DFT results

- Na2CuAg3Cl6 (C2), -2.4% biaxial strain in the (100) plane: r2SCAN meta-GGA (remark: doubtful: the cell's symmetry or starting geometry may have kept it from a lower structure) average volume per atom 25.5 Å³ per atom